DFT results

With PBEsol, we obtain for ordered PtGe0.5Si0.5 in P21/m, monoclinic (+1% (001) biaxial strain, out-of-plane dimension fixed) an average distance from each atom to its closest neighbor of 2.445 Å, a shortest Pt nearest-neighbour distance of 2.408 Å and a distance from Pt to its farthest first-shell neighbor of 3.098 Å.
Calculations on an isolated sheet of ordered Ta2Se0.5Te0.5 (uniaxial strain of +2.25% in the sheet plane, transverse to the shortest primitive vector, no Poisson relaxation) with PBE yield an average distance from each atom to its closest neighbor of 2.825 Å, a z_max − z_min of the atomic positions of 7.447 Å, a shortest Se nearest-neighbour distance of 2.731 Å and a distance from Se to its farthest first-shell neighbor of 2.825 Å.
Calculations on HfZr2Ti3N6 in C2/m, monoclinic (-1.5% (001) biaxial strain, out-of-plane dimension fixed) with r²SCAN yield an average distance from each atom to its closest neighbor of 2.174 Å, a shortest N nearest-neighbour distance of 2.156 Å and a distance from N to its farthest first-shell neighbor of 2.229 Å.
With PBEsol, we obtain for a sheet of Ta2Nb2OSe7 an average distance from each atom to its closest neighbor of 2.408 Å, a z_max − z_min of the atomic positions of 3.427 Å, a lattice constant a of 6.736 Å, a unit-cell edge length b of 11.67 Å and an average distance from the O site to its 3 nearest neighbors of 2.060 Å.
Calculations on Cs2S3 in Cmc21 (+1.8% shear strain between [010] and [001]) with r²SCAN yield an average distance from each atom to its closest neighbor of 2.631 Å, a shortest S nearest-neighbour distance of 2.081 Å and a distance from S to its farthest first-shell neighbor of 2.081 Å.
With PBEsol, we obtain for GeSiO4 in I-4 (-3% biaxial strain in the (001) plane) (remark: doubtful) an average distance from each atom to its closest neighbor of 1.661 Å.
With LDA, we obtain for TiGe in Fm-3m, cubic (with the lattice vectors of ZrGe) an average distance from each atom to its closest neighbor of 2.681 Å and an average distance from the Ti site to its 6 nearest neighbors of 2.681 Å.
With PBEsol, we obtain for Co3PdMn2 in P3m1, trigonal (strained +4.5% in shear between [0001] and [11-20]) an average distance from each atom to its closest neighbor of 2.400 Å, a shortest Pd nearest-neighbour distance of 2.515 Å and a distance from Pd to its farthest first-shell neighbor of 2.696 Å.
Calculations on Zn2SSe in P3m1 (+2.4% biaxial strain in the (0001) plane, other dimensions held) with PBEsol yield an average distance from each atom to its closest neighbor of 2.389 Å, a shortest Zn nearest-neighbour distance of 2.340 Å and a distance from Zn to its farthest first-shell neighbor of 2.474 Å.
With PBE, we obtain for Sn2Pt2S7Se in Cm, monoclinic (ε = -3% along [010], all other strain components zero) an average distance from each atom to its closest neighbor of 2.436 Å, a shortest Sn nearest-neighbour distance of 2.566 Å and a distance from Sn to its farthest first-shell neighbor of 2.692 Å.
Calculations on GaBSb2 in R3m, rhombohedral (with the lattice vectors of InBSb2) with PBE yield an average distance from each atom to its closest neighbor of 2.487 Å and an average distance from the Ga site to its 4 nearest neighbors of 2.712 Å.
With PBEsol, we obtain for ZrTi2N3 in I4/mmm, tetragonal (+2% (001) biaxial strain, out-of-plane dimension fixed) an average distance from each atom to its closest neighbor of 2.098 Å, a shortest Zr nearest-neighbour distance of 2.217 Å and a distance from Zr to its farthest first-shell neighbor of 2.220 Å.
With r²SCAN, we obtain for GeC (germanium carbide) in F-43m, cubic (with the lattice vectors of SiC) an average distance from each atom to its closest neighbor of 1.886 Å and an average distance from the Ge site to its 4 nearest neighbors of 1.886 Å.
Calculations on TiV2NbO8 in C2/m, monoclinic (+2.4% (010) biaxial strain, out-of-plane dimension fixed) with PBE yield an average distance from each atom to its closest neighbor of 1.974 Å, a shortest O nearest-neighbour distance of 1.965 Å and a distance from O to its farthest first-shell neighbor of 2.083 Å.
With r²SCAN, we obtain for TiHfCN in P4/mmm, tetragonal (-2.4% (100) biaxial strain, out-of-plane dimension fixed) an average distance from each atom to its closest neighbor of 2.144 Å, a shortest Hf nearest-neighbour distance of 2.144 Å and a distance from Hf to its farthest first-shell neighbor of 2.217 Å.
Calculations on Ba4Bi3 in I-43d, cubic (+1.5% (111) biaxial strain, out-of-plane dimension fixed) with r²SCAN yield an average distance from each atom to its closest neighbor of 3.591 Å, a shortest Ba nearest-neighbour distance of 3.589 Å and a distance from Ba to its farthest first-shell neighbor of 4.146 Å.
Calculations on CdZnSSe in P3m1, trigonal (+1% (0001) biaxial strain, out-of-plane dimension fixed) with PBE yield an average distance from each atom to its closest neighbor of 2.456 Å, a shortest Cd nearest-neighbour distance of 2.566 Å and a distance from Cd to its farthest first-shell neighbor of 2.692 Å.
With PBEsol, we obtain for BaPbHf2O6 in P4/mmm, tetragonal (strained +6.75% in shear between [110] and [001]) an average distance from each atom to its closest neighbor of 2.217 Å, a shortest Hf nearest-neighbour distance of 2.049 Å and a distance from Hf to its farthest first-shell neighbor of 2.079 Å.
Calculations on TiCoCuAl in P4mm, tetragonal (+1.6% (001) biaxial strain, out-of-plane dimension fixed) with PBEsol yield an average distance from each atom to its closest neighbor of 2.524 Å, a shortest Co nearest-neighbour distance of 2.506 Å and a distance from Co to its farthest first-shell neighbor of 2.527 Å.
With r²SCAN, we obtain for HfSnS4 in Cmmm, orthorhombic (-2.4% (001) biaxial strain, out-of-plane dimension fixed) an average distance from each atom to its closest neighbor of 2.486 Å, a shortest S nearest-neighbour distance of 2.484 Å and a distance from S to its farthest first-shell neighbor of 2.571 Å.
With PBEsol, we obtain for chalcopyrite CuInSe2 in I-42d (+1% biaxial strain in the (001) plane, other dimensions held) an average distance from each atom to its closest neighbor of 2.469 Å, a shortest Cu nearest-neighbour distance of 2.413 Å and a distance from Cu to its farthest first-shell neighbor of 2.413 Å.
With PBE, we obtain for MnFeTe2 in P-3m1, trigonal (ε = +1% along [0001], all other strain components zero) an average distance from each atom to its closest neighbor of 2.678 Å, a shortest Te nearest-neighbour distance of 2.675 Å and a distance from Te to its farthest first-shell neighbor of 2.819 Å.
Calculations on VReS4 in P-3m1 (+1.5% biaxial strain in the (0001) plane, other dimensions held) with PBE+D3(BJ) yield an average distance from each atom to its closest neighbor of 2.371 Å, a shortest Re nearest-neighbour distance of 2.389 Å and a distance from Re to its farthest first-shell neighbor of 2.405 Å.
With LDA, we obtain for SiSn in Pmma (-3% uniaxial strain along [010], other dimensions held) an average distance from each atom to its closest neighbor of 2.471 Å, a shortest Si nearest-neighbour distance of 2.402 Å and a distance from Si to its farthest first-shell neighbor of 2.540 Å.
Calculations on an isolated sheet of Hf6S10TeSe (in-plane strain: +3%, biaxial) with PBE yield an average distance from each atom to its closest neighbor of 2.592 Å, a z_max − z_min of the atomic positions of 3.303 Å, a shortest Te nearest-neighbour distance of 2.926 Å and a distance from Te to its farthest first-shell neighbor of 2.941 Å.
Calculations on antifluorite dilithium selenide (+1.5% (110) biaxial strain, out-of-plane dimension fixed) with PBE yield an average distance from each atom to its closest neighbor of 2.616 Å, a shortest Se nearest-neighbour distance of 2.616 Å and a distance from Se to its farthest first-shell neighbor of 2.636 Å.
With PBE, we obtain for ordered HgS0.5Se0.5 in P3m1, trigonal (with the lattice vectors of Cd2SSe) an average distance from each atom to its closest neighbor of 2.606 Å and an average distance from the Hg site to its 4 nearest neighbors of 2.629 Å.
Calculations on CaCN2 in R-3m (+4.5% shear strain between [0001] and [1-100]) with PBE yield an average distance from each atom to its closest neighbor of 1.548 Å, a shortest Ca nearest-neighbour distance of 2.483 Å and a distance from Ca to its farthest first-shell neighbor of 2.484 Å.
With LDA, we obtain for Hf2CB in R-3m (on the lattice of Hf2CN) an average distance from each atom to its closest neighbor of 2.247 Å and an average distance from the B site to its 6 nearest neighbors of 2.297 Å.
With r²SCAN, we obtain for ordered In0.625Ga0.375Te in C2, monoclinic (strained +2.25% in shear between [100] and [010]) an average distance from each atom to its closest neighbor of 2.773 Å, a shortest Te nearest-neighbour distance of 2.645 Å and a distance from Te to its farthest first-shell neighbor of 3.249 Å.
Calculations on TaInSe2 in P-6m2, hexagonal (strained +3% in shear between [0001] and [1-100]) with PBEsol yield an average distance from each atom to its closest neighbor of 2.664 Å, a shortest Ta nearest-neighbour distance of 2.571 Å and a distance from Ta to its farthest first-shell neighbor of 2.573 Å.
With r²SCAN, we obtain for Cd5HgS6 in P3m1, trigonal (strained +2.25% in shear between [0001] and [11-20]) an average distance from each atom to its closest neighbor of 2.549 Å, a shortest S nearest-neighbour distance of 2.545 Å and a distance from S to its farthest first-shell neighbor of 2.572 Å.